Computed values

compound	space group	case	functional	work function [eV]
Ir7Rh2	P-31m	(0001) surface, 13.2 Å film	LDA	5.7